ordered Mg0.5Zn0.5S (Pna2_1, no. 33) by r2SCAN → ε_∞ (r2SCAN) 4.49
Ag2ZnSnS4 (I-42m, no. 121) by r2SCAN → ε_∞ (r2SCAN) 6.93
CdZn2Te3 (Cc) by r2SCAN → ε_∞ (r2SCAN) 7.79
RbK2ScV2O8 (P-3m1, no. 164) by r2SCAN → ε_∞ (r2SCAN) 3.40
BaZnO2 (Cmcm, no. 63) by r2SCAN → ε_∞ (r2SCAN) 4.13
Bi2OF4 (C2/c, no. 15) by r2SCAN → ε_∞ (r2SCAN) 3.80
AgPtO2 (P2/m, no. 10) by r2SCAN → ε_∞ (r2SCAN) 9.12